Computed values

Task: estimate the PBE+rVV10L result for MoNbSe4 [P-6m2] (at 2 GPa).
Answer: electronic DOS in a window of about ±0.2 eV centered on the Fermi energy 0.451 states/eV per atom

Q: What does WC give for Mn2Te3 [No. 167] (+1.6% (0001) biaxial strain)?
A: The electronic DOS in a window of about ±0.2 eV centered on the Fermi energy is 0.736 states/eV per atom and the highest spin magnetic moment among all atomic sites is 2.894 μ_B.

Task: estimate the DFT-r2SCAN result for Li2Sn2C3 [No. 160] (P = 4 GPa).
Answer: electronic DOS in a window of about ±0.2 eV centered on the Fermi energy 0.292 states/eV per atom

Task: estimate the DFT-r2SCAN result for NiTi2 [No. 225].
Answer: electronic DOS in a window of about ±0.2 eV centered on the Fermi energy 1.575 states/eV per atom and average Fermi velocity 2.033 10⁵ m/s

Task: estimate the DFT-r2SCAN result for KBiRu2O6 [Imm2].
Answer: electronic DOS in a window of about ±0.2 eV centered on the Fermi energy 0.288 states/eV per atom, spin polarization near EF -99.19 % and highest spin magnetic moment among all atomic sites 1.399 μ_B

Q: What does DFT-r2SCAN give for NbTi5C2N2 [No. 5] (-2% (001) biaxial strain)?
A: The electronic DOS in a window of about ±0.2 eV centered on the Fermi energy is 0.561 states/eV per atom, the energy relative to the unstrained structure is 14.59 meV/atom and the mean in-plane stress (negative in compression) is -10.02 GPa.

Q: What does DFT-PBE give for Li2NbBiSe6 [No. 148]?
A: The electronic DOS in a window of about ±0.2 eV centered on the Fermi energy is 0.644 states/eV per atom.

Task: estimate the DFT-PBEsol result for CoFe3 [No. 123] (-1.5% (001) biaxial strain).
Answer: electronic DOS in a window of about ±0.2 eV centered on the Fermi energy 0.670 states/eV per atom, average Fermi velocity 3.273 10⁵ m/s, spin polarization near EF 0.93 %, highest spin magnetic moment among all atomic sites 2.512 μ_B and mean in-plane stress (negative in compression) -4.361 GPa

Task: estimate the DFT-PBE result for NiPd2In [No. 216] (P = 2 GPa).
Answer: electronic DOS in a window of about ±0.2 eV centered on the Fermi energy 0.564 states/eV per atom and average Fermi velocity 4.813 10⁵ m/s

Q: What does TPSS give for WMo [No. 40] (uniaxially strained by +1.2% along [010]) (remark: doubtful)?
A: The electronic DOS in a window of about ±0.2 eV centered on the Fermi energy is 0.430 states/eV per atom.

Q: What does DFT-r2SCAN give for BAlAsBi [P3m1]?
A: The electronic DOS in a window of about ±0.2 eV centered on the Fermi energy is 0.351 states/eV per atom and the average Fermi velocity is 9.227 10⁵ m/s.

Q: What does DFT-PBE give for Hf2HF [No. 115] (P = 6 GPa)?
A: The electronic DOS in a window of about ±0.2 eV centered on the Fermi energy is 0.486 states/eV per atom and the average Fermi velocity is 3.365 10⁵ m/s.

Q: What does DFT-PBEsol give for InSn [No. 156]?
A: The electronic DOS in a window of about ±0.2 eV centered on the Fermi energy is 0.489 states/eV per atom and the average Fermi velocity is 9.760 10⁵ m/s.

Task: estimate the revPBE result for TiBiAl2O6 [R3] (on the lattice of TiBiFe2O6).
Answer: electronic DOS in a window of about ±0.2 eV centered on the Fermi energy 0.534 states/eV per atom, spin polarization near EF 100 % and highest spin magnetic moment among all atomic sites 0.759 μ_B

Q: What does DFT-PBEsol give for BaMoS3 [No. 194] (+1.6% (11-20) biaxial strain)?
A: The electronic DOS in a window of about ±0.2 eV centered on the Fermi energy is 0.400 states/eV per atom, the spin polarization near EF is 63.54 %, the highest spin magnetic moment among all atomic sites is 1.037 μ_B, the energy relative to the unstrained structure is 3.907 meV/atom and the mean in-plane stress (negative in compression) is 1.877 GPa.

Q: What does DFT (LDA) give for WMo2GeSi5 [Cm]?
A: The electronic DOS in a window of about ±0.2 eV centered on the Fermi energy is 0.098 states/eV per atom.

Q: What does DFT-PBE give for B1 lanthanum monotelluride?
A: The electronic DOS in a window of about ±0.2 eV centered on the Fermi energy is 0.696 states/eV per atom and the average Fermi velocity is 6.337 10⁵ m/s.

Q: What does DFT-PBEsol give for a 2D sheet of Ge2Al2S5?
A: The electronic DOS in a window of about ±0.2 eV centered on the Fermi energy is 0.045 states/eV per atom.

Q: What does BLYP give for PbVO2S [No. 123] (P = 3 GPa)?
A: The electronic DOS in a window of about ±0.2 eV centered on the Fermi energy is 0.301 states/eV per atom, the spin polarization near EF is 81.79 % and the highest spin magnetic moment among all atomic sites is 1.056 μ_B.

Task: estimate the r²SCAN+rVV10 result for MoReS4 [No. 187] (P = 3 GPa).
Answer: electronic DOS in a window of about ±0.2 eV centered on the Fermi energy 0.390 states/eV per atom, spin polarization near EF 50.08 % and highest spin magnetic moment among all atomic sites 0.699 μ_B

Task: estimate the DFT (LDA) result for Ge2Ga2Te5 [P-3m1] (+2.4% biaxial strain in the (0001) plane, other dimensions held) (remark: doubtful: the k-mesh, or the interpolation on it, may be too coarse).
Answer: electronic DOS in a window of about ±0.2 eV centered on the Fermi energy 0.338 states/eV per atom

Q: What does LAK give for TaTi3Si4 [No. 47]?
A: The electronic DOS in a window of about ±0.2 eV centered on the Fermi energy is 0.527 states/eV per atom.

Task: estimate the DFT-PBEsol result for In3Sb [No. 225].
Answer: electronic DOS in a window of about ±0.2 eV centered on the Fermi energy 0.490 states/eV per atom and average Fermi velocity 10.62 10⁵ m/s

Task: estimate the DFT-PBE result for rock-salt chromium nitride (remark: not the ground state; doubtful: the average over energy may be far from the value at the Fermi level itself, and can even change the other way).
Answer: electronic DOS in a window of about ±0.2 eV centered on the Fermi energy 1.138 states/eV per atom